Relaxed structures from a DFT study of interstitial H near the interface of HfO2/SiO2 on Si(001)

They can include metastable forms and reference structures, such as a clean host or a free molecule. Learned potentials proposed many of the starting structures, and made any amorphous part.

A periodic cell (H5Hf33O130Si122, charge +1), relaxed in r2SCAN:
290
Lattice="10.8885 0 0 0 10.8885 0 1.0762 -0.3654 37.9438" pbc="T T T"
O 2.864 2.748 0.114
O 8.327 8.132 0.163
Si 4.042 3.874 0.283
Si 9.469 9.289 0.259
Si 1.601 1.758 0.422
Si 2.009 7.066 0.381
Si 4.105 9.402 0.404
Si 7.205 6.998 0.486
Si 7.519 1.823 0.58
Si 9.189 3.599 0.603
Si 0.247 8.167 1.538
Si 2.833 0.068 1.603
Si 8.493 0.037 1.711
Si 5.679 2.801 1.653
Si 3.038 5.48 1.717
Si 5.638 8.218 1.733
Si 8.312 5.409 1.784
Si 0.111 2.79 1.853
Si 4.276 1.394 2.97
Si 9.789 6.813 2.99
Si 1.537 9.55 2.992
Si 7.041 9.591 3.041
Si 1.57 4.178 3.07
Si 4.354 6.823 3.121
Si 9.794 1.313 3.188
Si 6.935 4.126 3.152
Si 5.636 0.044 4.377
Si 8.357 2.724 4.431
Si 2.935 2.754 4.371
Si 0.22 5.51 4.434
Si 2.92 8.206 4.377
Si 8.409 8.184 4.363
Si 0.265 -0.034 4.488
Si 5.653 5.486 4.529
Si 1.615 1.388 5.784
Si 6.989 1.38 5.773
Si 4.259 4.097 5.794
Si 9.741 4.107 5.768
Si 1.576 6.863 5.775
Si 7.066 6.853 5.8
Si 9.742 9.514 5.788
Si 4.292 9.558 5.756
Si 8.368 0.013 7.105
Si 0.22 2.743 7.125
Si 5.644 2.745 7.131
Si 2.917 5.486 7.126
Si 5.668 8.206 7.131
Si 2.959 0.031 7.154
Si 8.4 5.464 7.157
Si 0.212 8.175 7.156
Si 4.323 1.391 8.517
Si 9.723 1.374 8.47
Si 1.57 4.128 8.484
Si 7.006 4.096 8.491
Si 4.301 6.822 8.486
Si 9.752 6.821 8.53
Si 1.577 9.541 8.494
Si 7.035 9.561 8.496
Si 11.062 -0.009 9.824
Si 8.353 2.718 9.845
Si 2.963 2.796 9.828
Si 5.701 0.035 9.863
Si 5.655 5.458 9.856
Si 11.106 5.455 9.877
Si 2.956 8.19 9.852
Si 8.375 8.19 9.87
Si 1.571 1.391 11.065
Si 9.692 4.095 11.187
Si 1.591 6.83 11.214
Si 6.997 6.829 11.215
Si 4.361 9.544 11.193
Si 7.034 1.368 11.281
Si 4.324 4.114 11.266
Si 9.712 9.547 11.263
Si 2.974 0.095 12.396
Si 11.068 2.665 12.422
Si 2.97 5.52 12.6
Si 8.35 5.475 12.565
Si 5.687 8.189 12.629
Si 11.114 8.183 12.576
Si 8.334 -0.031 12.694
Si 5.682 2.735 12.651
Si 1.533 4.046 13.706
Si 1.677 9.614 13.741
Si 4.287 1.316 13.929
Si 9.797 1.332 13.919
Si 9.739 6.824 13.934
Si 7.025 4.13 14.012
Si 4.262 6.918 14.043
Si 7.005 9.491 14.156
Si 2.626 2.517 15.056
Si 10.945 5.188 15.071
Si 0.566 0.189 15.159
Si 8.74 2.981 15.169
Si 3.285 8.77 15.212
Si 5.095 10.404 15.243
Si 5.861 5.763 15.302
Si 8.238 7.852 15.457
O 1.574 1.393 15.623
O 9.853 4.09 15.691
O 7.059 6.769 15.777
H 0.847 5.814 16.156
O 3.061 3.341 16.395
O 8.169 2.2 16.492
H 5.364 -0.053 16.647
O 11.197 10.242 16.559
O 5.132 5.378 16.713
O 2.486 8.63 16.678
O 8.902 8.105 16.956
Si 1.281 9.345 17.515
Si 2.585 3.383 17.934
O 6.453 3.501 17.939
Si 7.857 2.697 17.992
O 10.018 5.909 17.984
O 1.058 3.968 18.067
Si 5.305 4.624 18.115
Si 9.783 7.502 18.18
O 11.221 8.24 18.229
O 2.678 1.897 18.546
O 9.209 3.464 18.508
O 3.813 4.21 18.637
Si 10.49 4.487 18.618
O 1.968 10.243 18.68
O 7.495 1.448 18.931
O 5.941 5.553 19.291
Si 2.064 0.753 19.481
O 9.01 7.727 19.631
O 11.45 1.27 19.861
O 6.683 10.036 19.965
Si 7.545 0.515 20.225
O 10.719 4.736 20.199
O 9.134 0.222 20.47
O 2.928 0.575 20.84
Si 6.37 5.152 20.796
Si 10.406 1.013 21.037
O 7.817 4.514 21.108
Si 9.19 7.969 21.22
Hf 5.99 8.757 21.266
O 5.271 4.118 21.435
O 6.351 6.621 21.514
O 7.057 1.199 21.602
O 10.334 8.946 21.627
O 3.238 5.729 21.666
Hf 9.723 4.445 21.796
O 10.043 2.394 21.893
O 4.142 8.203 21.905
O 7.831 8.525 22.043
O 9.326 6.558 22.082
O 2.814 3.124 22.154
Si 3.87 4.33 22.175
O 1.538 7.676 22.153
O 11.098 0.272 22.313
Si 3 7.156 22.368
O 5.399 10.232 22.54
Hf 3.119 1.011 22.74
O 11.284 4.796 23.141
Hf 0.692 9.219 23.122
Hf 7.571 6.596 23.304
O 2.592 9.939 23.285
Hf 6.56 0.816 23.472
O 4.878 1.916 23.537
O 1.597 1.793 23.755
O 3.837 4.547 23.845
O 6.465 4.97 23.837
Hf 10.44 1.514 23.927
O 8.856 4.827 23.945
O 8.405 1.934 23.977
O 3.33 7.162 24.046
O 5.867 7.564 24.045
Hf 4.444 9.16 24.101
Hf 1.83 3.807 24.164
Hf 10.417 6.009 24.719
O 11.442 7.812 24.665
O 10.629 10.581 24.723
O 8.697 7.406 24.785
O 6.227 10.115 24.851
Hf 7.512 3.555 24.966
Hf 5.017 5.889 24.962
O 3.729 0.311 25.07
O 10.977 3.045 25.249
O 6.562 1.646 25.499
O 1.367 5.459 25.462
Hf 4.516 2.173 25.67
O 2.702 3.003 25.91
O 5.6 3.979 25.951
Hf 2.137 7.306 25.995
O 3.701 8.751 26.011
O 6.623 6.309 26.381
O 3.77 6.029 26.519
O 8.604 9.724 26.516
O 9.762 5.979 26.602
Hf 6.854 -0.218 26.687
Hf 8.306 7.552 26.777
Hf 10.527 10.391 26.78
O 1.45 0.749 26.853
O 8 3.714 26.875
O 1.286 9.102 26.876
Hf 3.035 10.461 26.9
O 9.91 1.418 27.035
Hf 0.912 2.682 27.136
O 4.665 0.943 27.36
O 6.403 8.926 27.58
Hf 6.57 4.819 27.831
H 5.186 6.984 27.758
O 1.873 6.846 28.038
O 9.964 7.921 28.022
O 7.233 1.133 28.18
O 10.366 3.893 28.197
O 2.189 3.769 28.325
Hf 8.881 2.454 28.4
O 4.901 3.803 28.531
Hf 3.299 5.409 28.472
O 8.008 6.133 28.547
O 5.14 6.675 28.687
Hf 9.952 5.843 28.765
O 2.83 9.706 28.862
O 10.611 10.304 28.873
Hf 0.839 8.495 28.972
Hf 5.575 1.891 29.221
O 0.897 1.852 29.362
O 7.304 3.447 29.392
Hf 5.812 8.64 29.492
O 5.407 -0.255 29.785
O 3.684 1.537 29.883
O 11.065 6.947 30.118
Hf 2.312 2.973 30.229
O 9.264 1.855 30.28
O 2.913 5.137 30.368
O 7.451 8.313 30.37
Hf 10.881 0.472 30.587
Hf 3.5 10.413 30.57
O 9.54 4.673 30.738
O 4.408 8.568 30.929
O 0.995 9.379 30.868
O 5.841 2.51 31.241
Hf 7.924 3.25 31.413
O 1.927 0.883 31.62
O 1.046 3.719 31.674
Si 10.566 4.538 31.976
Si 7.747 8.421 31.965
O 3.496 3.398 32.06
O 7.051 4.93 32.059
O 9.202 7.844 32.204
Hf 11.195 7.894 32.158
O 9.881 0.077 32.28
O 2.412 7.231 32.254
O 7.468 9.953 32.373
Si 4.819 2.609 32.519
Hf 2.525 5.205 32.482
O 7.816 1.71 32.625
O 11.241 5.847 32.627
O 6.515 7.589 32.717
O 3.149 9.856 32.73
O 4.233 1.124 32.871
O 4.719 5.972 32.943
Si 8.418 0.257 32.955
Si 2.716 0.5 33.031
Hf 4.051 7.983 32.993
O 9.736 3.628 33.068
Si 6.373 5.947 33.087
O 5.429 3.327 33.844
O 11.2 8.746 33.931
O 1.885 0.814 34.333
O 2.436 5.226 34.426
O 7.186 5.855 34.49
O 8.284 0.101 34.572
Si 9.966 3.475 34.743
O 3.4 7.637 34.825
O 11.495 2.925 35.063
O 9.243 7.504 35.219
O 3.473 2.561 35.311
O 8.763 2.553 35.254
O 9.633 4.956 35.275
Si 5.103 2.815 35.384
Si 10.742 8.167 35.368
O 6.188 1.584 35.511
Si 1.937 1.996 35.462
Si 8.475 6.096 35.474
Si 2.425 6.473 35.462
Si 7.804 1.274 35.58
O 11.802 6.996 35.714
O 5.437 3.827 36.612
O 10.808 9.249 36.599
O 1.849 1.305 36.916
O 2.851 5.903 36.915
O 7.848 6.03 36.963
O 8.151 0.816 37.072
H 5.827 9.605 37.132
H 10.739 3.645 37.208
O 4.102 7.897 37.865

A periodic cell (H5Hf33O130Si122, charge +1), relaxed in r2SCAN:
290
Lattice="10.8885 0 0 0 10.8885 0 1.0762 -0.3654 37.9438" pbc="T T T"
O 2.858 2.743 0.113
O 8.322 8.122 0.16
Si 4.035 3.869 0.286
Si 9.461 9.282 0.257
Si 1.593 1.755 0.414
Si 1.995 7.056 0.388
Si 4.095 9.389 0.401
Si 7.197 6.991 0.483
Si 7.512 1.812 0.559
Si 9.182 3.592 0.593
Si 0.237 8.162 1.542
Si 2.824 0.06 1.596
Si 5.675 2.79 1.645
Si 8.482 0.032 1.703
Si 3.03 5.472 1.721
Si 5.631 8.21 1.731
Si 0.102 2.782 1.847
Si 8.305 5.399 1.779
Si 4.27 1.384 2.963
Si 9.78 6.803 2.989
Si 1.531 9.544 2.991
Si 7.034 9.584 3.037
Si 6.93 4.115 3.147
Si 1.562 4.168 3.069
Si 4.348 6.815 3.121
Si 9.786 1.305 3.183
Si 5.629 0.036 4.374
Si 2.93 2.744 4.368
Si 8.351 2.716 4.429
Si 0.213 5.501 4.434
Si 2.915 8.199 4.377
Si 8.403 8.176 4.361
Si 0.258 -0.041 4.485
Si 5.649 5.476 4.526
Si 1.61 1.379 5.782
Si 6.984 1.371 5.771
Si 4.255 4.087 5.792
Si 9.736 4.098 5.767
Si 7.061 6.843 5.798
Si 1.571 6.854 5.774
Si 4.288 9.55 5.756
Si 9.737 9.505 5.786
Si 8.364 0.004 7.104
Si 0.217 2.734 7.125
Si 5.64 2.736 7.13
Si 2.913 5.477 7.125
Si 5.664 8.197 7.13
Si 2.954 0.023 7.153
Si 8.396 5.456 7.156
Si 0.208 8.166 7.156
Si 4.32 1.383 8.517
Si 9.721 1.364 8.468
Si 1.567 4.12 8.484
Si 7.003 4.087 8.492
Si 4.297 6.812 8.485
Si 9.749 6.812 8.53
Si 1.574 9.532 8.494
Si 7.031 9.552 8.496
Si 11.06 -0.017 9.824
Si 8.352 2.709 9.845
Si 2.96 2.787 9.829
Si 5.697 0.026 9.864
Si 5.652 5.449 9.855
Si 11.104 5.446 9.878
Si 2.954 8.181 9.852
Si 8.372 8.182 9.87
Si 1.569 1.381 11.068
Si 9.692 4.084 11.188
Si 1.59 6.821 11.216
Si 6.994 6.82 11.215
Si 4.358 9.534 11.194
Si 7.033 1.358 11.281
Si 4.322 4.106 11.267
Si 9.711 9.538 11.263
Si 2.971 0.084 12.399
Si 11.07 2.656 12.429
Si 2.97 5.513 12.604
Si 8.348 5.465 12.563
Si 5.686 8.18 12.63
Si 11.114 8.175 12.577
Si 8.335 -0.039 12.694
Si 5.682 2.727 12.65
Si 1.538 4.037 13.714
Si 1.675 9.604 13.749
Si 4.288 1.307 13.927
Si 9.797 1.322 13.924
Si 9.738 6.812 13.93
Si 7.023 4.122 14.013
Si 4.261 6.912 14.049
Si 7.007 9.482 14.156
Si 2.632 2.505 15.062
Si 10.944 5.181 15.071
Si 0.566 0.18 15.168
Si 8.738 2.974 15.169
Si 3.288 8.767 15.22
Si 5.099 10.397 15.243
Si 5.862 5.756 15.306
Si 8.241 7.84 15.454
O 1.576 1.385 15.626
O 9.851 4.083 15.691
O 7.061 6.761 15.781
H 0.844 5.809 16.156
O 3.077 3.31 16.41
O 8.166 2.195 16.493
H 5.368 -0.057 16.645
O 11.205 10.243 16.575
O 5.133 5.371 16.718
O 2.499 8.64 16.692
O 8.915 8.092 16.949
Si 1.29 9.346 17.531
Si 2.593 3.366 17.947
O 6.459 3.499 17.947
Si 7.862 2.694 17.993
O 10.032 5.899 17.987
O 1.066 3.953 18.064
Si 5.308 4.619 18.121
Si 9.796 7.492 18.175
O 11.232 8.231 18.231
O 9.217 3.457 18.505
O 2.679 1.888 18.582
O 3.818 4.201 18.645
Si 10.501 4.474 18.618
O 1.968 10.237 18.708
O 7.504 1.446 18.935
O 5.94 5.551 19.298
Si 2.07 0.742 19.52
O 9.016 7.718 19.622
O 0.57 1.255 19.912
O 6.69 10.04 19.968
Si 7.552 0.518 20.231
O 10.731 4.713 20.2
O 9.135 0.217 20.486
Si 6.383 5.149 20.798
O 2.932 0.567 20.881
Si 10.401 1.002 21.075
O 7.831 4.509 21.099
Si 9.218 7.959 21.208
Hf 6.019 8.756 21.269
O 5.291 4.115 21.45
O 6.374 6.62 21.516
O 7.063 1.208 21.607
O 10.377 8.926 21.599
O 3.27 5.729 21.68
Hf 9.73 4.427 21.795
O 10.041 2.385 21.924
O 4.166 8.212 21.915
O 7.864 8.524 22.034
O 9.351 6.549 22.072
O 2.843 3.121 22.19
Si 3.898 4.332 22.203
O 1.562 7.669 22.161
O 11.056 0.253 22.365
Si 3.026 7.156 22.377
O 5.431 10.24 22.542
Hf 3.139 1.016 22.78
O 11.312 4.779 23.128
Hf 0.7 9.209 23.126
Hf 7.597 6.598 23.299
O 2.596 9.932 23.298
Hf 6.585 0.839 23.482
O 4.914 1.94 23.569
O 1.589 1.777 23.758
O 6.49 4.983 23.84
O 3.858 4.556 23.868
O 8.879 4.834 23.944
Hf 10.432 1.503 23.983
O 8.405 1.953 24.001
O 5.903 7.588 24.047
O 3.365 7.178 24.052
Hf 4.462 9.167 24.069
Hf 1.847 3.791 24.173
Hf 10.478 6.006 24.667
O 8.777 7.415 24.743
O 11.483 7.81 24.662
O 10.564 10.556 24.768
O 6.231 10.145 24.866
Hf 7.537 3.594 25.009
Hf 5.051 5.903 24.98
O 3.724 0.337 25.054
O 10.998 3.046 25.273
O 1.41 5.462 25.441
O 6.596 1.659 25.547
Hf 4.538 2.219 25.693
O 2.715 2.987 25.917
O 5.615 4.009 25.954
Hf 2.174 7.297 26.006
O 3.765 8.754 26.019
O 6.697 6.338 26.363
O 3.792 6.026 26.515
O 9.847 5.966 26.569
Hf 6.788 -0.108 26.704
Hf 8.428 7.465 26.73
O 8.483 9.668 26.691
O 1.313 9.124 26.846
Hf 10.469 10.36 26.825
O 1.419 0.75 26.858
O 8.005 3.775 26.905
H 5.231 8.635 26.88
Hf 3.011 10.489 26.877
O 9.867 1.396 27.042
Hf 0.945 2.696 27.178
O 4.699 0.933 27.34
O 5.935 9.003 27.474
Hf 6.534 4.936 27.918
O 10.073 7.929 27.971
O 1.971 6.895 28.055
O 7.24 1.152 28.224
O 10.398 3.904 28.197
O 2.237 3.806 28.318
Hf 8.874 2.501 28.388
O 4.911 3.736 28.504
Hf 3.417 5.464 28.508
O 8.102 6.173 28.524
Hf 10.031 5.847 28.774
O 2.841 9.712 28.837
O 5.245 6.453 28.859
O 10.641 10.313 28.893
Hf 0.907 8.517 28.974
Hf 5.576 1.895 29.247
O 0.923 1.877 29.341
O 7.314 3.499 29.407
Hf 5.646 8.399 29.484
O 5.374 10.56 29.774
O 3.686 1.546 29.88
O 11.122 6.963 30.11
Hf 2.332 3.014 30.215
O 9.291 1.899 30.27
O 7.358 8.306 30.285
O 2.877 5.156 30.377
Hf 10.902 0.506 30.59
Hf 3.524 10.422 30.553
O 9.565 4.706 30.72
O 4.331 8.503 30.929
O 1.027 9.396 30.875
O 5.848 2.531 31.247
Hf 7.938 3.277 31.408
O 1.935 0.902 31.619
O 1.049 3.723 31.677
Si 7.726 8.447 31.868
Si 10.575 4.551 31.969
O 3.511 3.43 32.052
O 7.061 4.954 32.055
O 9.194 7.888 32.084
Hf 11.188 7.918 32.145
O 9.888 0.098 32.269
O 2.393 7.252 32.299
O 7.473 9.98 32.283
Si 4.826 2.639 32.524
Hf 2.518 5.223 32.481
O 7.823 1.727 32.606
O 11.233 5.865 32.623
O 6.527 7.614 32.675
O 3.189 9.883 32.731
Si 8.412 0.265 32.918
O 4.24 1.16 32.882
O 4.723 6.003 32.947
Si 2.73 0.522 33.023
Hf 4.031 7.997 33.033
O 9.731 3.643 33.051
Si 6.377 5.98 33.069
O 5.432 3.354 33.851
O 11.169 8.757 33.925
O 1.891 0.822 34.326
O 2.432 5.225 34.429
O 8.247 0.091 34.534
O 7.17 5.888 34.483
Si 9.958 3.476 34.728
O 3.387 7.638 34.857
O 11.488 2.931 35.051
O 8.763 2.537 35.228
O 9.229 7.506 35.211
O 3.469 2.576 35.31
O 9.609 4.952 35.266
Si 5.099 2.827 35.384
Si 10.726 8.17 35.362
O 6.18 1.591 35.503
Si 1.934 2.005 35.453
Si 8.46 6.101 35.467
Si 2.406 6.465 35.471
Si 7.794 1.266 35.555
O 11.783 6.993 35.702
O 5.433 3.83 36.619
O 10.799 9.247 36.597
O 1.842 1.312 36.908
O 2.818 5.893 36.926
O 8.15 0.807 37.046
O 7.838 6.029 36.959
H 5.814 9.588 37.125
H 10.733 3.643 37.201
O 4.092 7.881 37.867

A periodic cell (H5Hf33O130Si122, charge +1), relaxed in r2SCAN:
290
Lattice="10.8885 0 0 0 10.8885 0 1.0762 -0.3654 37.9438" pbc="T T T"
O 2.857 2.734 0.104
O 8.319 8.115 0.158
Si 4.036 3.858 0.274
Si 9.461 9.272 0.254
Si 1.595 1.741 0.406
Si 1.999 7.049 0.374
Si 4.097 9.385 0.397
Si 7.202 6.977 0.481
Si 7.512 1.804 0.559
Si 9.181 3.583 0.589
Si 0.239 8.151 1.534
Si 2.825 0.053 1.594
Si 5.673 2.783 1.64
Si 8.482 0.023 1.701
Si 3.03 5.464 1.71
Si 5.631 8.2 1.723
Si 0.103 2.772 1.838
Si 8.307 5.39 1.78
Si 4.268 1.379 2.961
Si 9.781 6.798 2.987
Si 1.529 9.537 2.986
Si 7.031 9.576 3.032
Si 6.926 4.108 3.144
Si 1.56 4.162 3.06
Si 4.344 6.808 3.114
Si 9.784 1.299 3.179
Si 5.626 0.03 4.37
Si 2.926 2.74 4.364
Si 8.348 2.71 4.426
Si 0.212 5.494 4.429
Si 2.911 8.193 4.372
Si 8.4 8.17 4.357
Si 5.645 5.47 4.521
Si 0.255 10.841 4.481
Si 1.604 1.375 5.778
Si 6.979 1.367 5.768
Si 4.249 4.084 5.788
Si 9.73 4.094 5.763
Si 7.055 6.84 5.794
Si 1.566 6.85 5.77
Si 4.282 9.546 5.752
Si 9.731 9.502 5.783
Si 2.948 0.02 7.149
Si 8.358 0.001 7.102
Si 0.21 2.731 7.122
Si 5.633 2.733 7.126
Si 2.907 5.475 7.123
Si 5.658 8.194 7.127
Si 8.389 5.453 7.152
Si 0.202 8.163 7.152
Si 4.311 1.382 8.513
Si 9.712 1.364 8.467
Si 1.558 4.118 8.481
Si 6.995 4.086 8.488
Si 4.29 6.812 8.483
Si 9.74 6.811 8.527
Si 1.565 9.531 8.491
Si 7.023 9.55 8.494
Si 11.051 -0.019 9.823
Si 8.342 2.71 9.844
Si 2.95 2.787 9.827
Si 2.945 8.182 9.85
Si 5.689 0.027 9.86
Si 5.644 5.448 9.854
Si 11.094 5.446 9.875
Si 8.363 8.181 9.869
Si 1.557 1.383 11.066
Si 9.679 4.088 11.187
Si 1.578 6.823 11.213
Si 6.984 6.82 11.216
Si 4.347 9.539 11.191
Si 7.021 1.36 11.28
Si 4.311 4.106 11.266
Si 9.699 9.539 11.262
Si 2.961 0.089 12.398
Si 11.055 2.659 12.426
Si 2.957 5.514 12.6
Si 8.336 5.467 12.568
Si 5.673 8.185 12.625
Si 11.102 8.176 12.577
Si 8.322 -0.037 12.693
Si 5.67 2.729 12.652
Si 1.52 4.041 13.71
Si 1.662 9.61 13.744
Si 4.273 1.312 13.931
Si 9.78 1.329 13.923
Si 9.726 6.818 13.936
Si 7.009 4.124 14.018
Si 4.245 6.919 14.04
Si 6.991 9.486 14.155
Si 2.613 2.514 15.063
Si 10.931 5.183 15.074
Si 0.55 0.187 15.161
Si 8.724 2.976 15.179
Si 3.268 8.769 15.218
Si 5.082 10.399 15.244
Si 5.843 5.766 15.298
Si 8.224 7.848 15.459
O 1.561 1.389 15.627
O 9.839 4.085 15.696
O 7.046 6.764 15.778
H 0.833 5.807 16.16
O 3.047 3.334 16.405
O 8.158 2.2 16.509
H 5.354 -0.057 16.647
O 11.18 10.243 16.562
O 5.099 5.396 16.707
O 2.47 8.635 16.686
O 8.886 8.105 16.959
Si 1.265 9.352 17.523
Si 2.576 3.386 17.946
O 6.451 3.544 17.925
Si 7.841 2.718 18.001
O 10.008 5.915 17.988
O 1.049 3.972 18.083
Si 5.289 4.65 18.11
Si 9.767 7.507 18.186
O 11.203 8.249 18.238
O 9.2 3.472 18.519
O 2.676 1.904 18.57
O 3.804 4.221 18.641
Si 10.481 4.495 18.628
O 1.949 10.254 18.687
O 7.446 1.493 18.959
O 5.921 5.589 19.283
Si 2.057 0.757 19.499
O 8.988 7.73 19.636
O 11.447 1.285 19.881
O 6.662 10.063 19.973
Si 7.524 0.542 20.239
O 10.701 4.754 20.208
O 9.117 0.253 20.45
Si 6.352 5.183 20.786
O 2.92 0.564 20.856
Si 10.385 1.035 21.04
O 7.795 4.538 21.099
Si 9.164 7.983 21.225
Hf 5.967 8.783 21.269
O 5.249 4.146 21.415
O 6.329 6.642 21.52
O 7.052 1.204 21.633
O 3.193 5.75 21.614
O 10.3 8.97 21.627
Hf 9.695 4.461 21.799
O 10.017 2.414 21.897
O 4.115 8.222 21.872
O 2.795 3.116 22.105
Si 3.822 4.343 22.105
O 9.302 6.579 22.099
O 1.506 7.71 22.116
O 7.806 8.542 22.051
O 11.054 0.287 22.324
Si 2.964 7.179 22.323
O 5.381 10.253 22.558
Hf 3.125 1.024 22.753
O 11.27 4.815 23.128
Hf 0.668 9.24 23.115
Hf 7.548 6.626 23.317
O 2.572 9.949 23.285
Hf 6.557 0.833 23.507
O 4.883 1.948 23.569
O 1.583 1.802 23.736
O 3.796 4.561 23.776
Hf 10.42 1.533 23.936
O 6.459 5.005 23.874
O 8.39 1.949 23.999
O 8.84 4.841 23.953
O 3.287 7.172 24.006
O 5.817 7.574 24.042
Hf 1.806 3.81 24.146
Hf 4.417 9.173 24.093
O 11.419 7.826 24.645
Hf 10.408 6.022 24.708
O 10.614 10.604 24.735
O 8.661 7.416 24.814
Hf 4.911 5.87 24.884
O 6.211 10.131 24.882
Hf 7.491 3.573 25
O 3.708 0.334 25.058
O 10.981 3.067 25.244
O 1.357 5.472 25.445
O 6.561 1.667 25.538
Hf 4.521 2.186 25.705
O 2.711 3.025 25.881
O 5.574 4.034 25.962
Hf 2.116 7.318 25.991
O 3.688 8.756 25.995
O 6.503 6.453 26.404
O 3.743 6.045 26.482
O 9.816 6.04 26.613
O 8.602 9.779 26.563
Hf 6.792 -0.23 26.741
H 5.996 7.192 26.808
Hf 8.403 7.64 26.82
Hf 10.533 10.457 26.796
O 1.46 0.788 26.852
O 7.977 3.823 26.884
O 1.268 9.13 26.855
Hf 3.015 10.462 26.886
O 9.92 1.478 27.036
Hf 0.937 2.731 27.15
O 4.695 0.872 27.342
O 6.437 8.82 27.546
Hf 6.479 4.852 27.96
O 1.924 6.909 28.047
O 9.985 7.973 28.044
O 7.257 1.154 28.175
O 10.381 3.935 28.188
O 2.24 3.812 28.299
Hf 8.873 2.516 28.379
O 4.893 3.66 28.515
Hf 3.356 5.496 28.488
O 8.019 6.194 28.502
Hf 9.956 5.86 28.779
O 5.222 6.407 28.822
O 2.798 9.697 28.846
O 10.639 10.345 28.877
Hf 0.863 8.531 28.984
Hf 5.584 1.829 29.237
O 0.921 1.895 29.338
O 7.311 3.51 29.4
Hf 5.747 8.363 29.427
O 5.4 10.507 29.69
O 3.699 1.495 29.877
O 11.083 6.958 30.106
Hf 2.36 2.997 30.19
O 9.276 1.901 30.255
O 2.886 5.147 30.362
O 7.382 8.221 30.36
Hf 3.558 10.364 30.536
Hf 10.909 0.511 30.587
O 9.551 4.693 30.722
O 4.386 8.485 30.896
O 0.979 9.383 30.879
O 5.861 2.492 31.231
Hf 7.941 3.258 31.415
O 1.94 0.873 31.602
O 1.061 3.703 31.645
Si 7.723 8.411 31.935
O 3.525 3.407 32.029
Si 10.586 4.526 31.951
O 7.059 4.937 32.055
O 9.189 7.852 32.169
Hf 11.184 7.89 32.152
O 9.883 0.098 32.256
O 2.403 7.23 32.268
O 7.471 9.958 32.303
Si 4.835 2.61 32.507
Hf 2.53 5.202 32.469
O 7.82 1.71 32.613
O 11.245 5.836 32.611
O 6.509 7.596 32.742
O 3.199 9.852 32.702
Si 8.414 0.249 32.922
O 4.248 1.13 32.865
O 4.72 5.962 32.936
Si 2.737 0.492 33.001
O 9.744 3.615 33.037
Hf 4.054 7.97 32.995
Si 6.373 5.945 33.087
O 5.438 3.327 33.835
O 11.183 8.743 33.925
O 1.906 0.79 34.31
O 2.436 5.21 34.417
O 8.265 0.075 34.538
O 7.182 5.837 34.491
Si 9.972 3.453 34.716
O 3.405 7.62 34.825
O 11.5 2.9 35.035
O 8.771 2.523 35.221
O 9.242 7.481 35.213
O 3.477 2.55 35.296
O 9.632 4.931 35.252
Si 1.944 1.974 35.438
Si 5.106 2.804 35.371
Si 10.736 8.154 35.361
O 6.19 1.572 35.493
Si 8.477 6.072 35.466
Si 2.423 6.455 35.453
Si 7.804 1.252 35.553
O 11.802 6.985 35.698
O 5.436 3.811 36.605
O 10.801 9.233 36.594
O 1.85 1.287 36.896
O 2.84 5.886 36.909
O 8.155 0.799 37.046
O 7.856 6 36.959
H 5.817 9.587 37.124
H 10.729 3.63 37.194
O 4.092 7.881 37.859
